Crystal	Space group	System	Method	Net spin on all the Ga atoms [electrons]	Net spin on all the In atoms [electrons]	Net spin on all the Mg atoms [electrons]	Net spin on all the O atoms [electrons]	Net spin on all the Zn atoms [electrons]
monoclinic InGaZnO4	P2/m	magnesium–oxygen complex (Mg_Zn–O_i), Ga and Zn ordered in rows, charge +1, spin 1/2, about Cs symmetry	PBEsol on HSE06 geometries	0.00	0.00	0.00	1.00	0.01